At the r2SCAN level, a substitutional gallium impurity at the boron site in B2Ba2MgO6 [R-3m] (substituted fraction x = 1/8) shows a cell length a of 5.423 Å, a cell parameter along the c axis of 16.53 Å, an average distance from the impurity site to the 3 nearest atoms of 1.747 Å and an atomic volume change ΔΩ/Ω_0 of 2.446 %.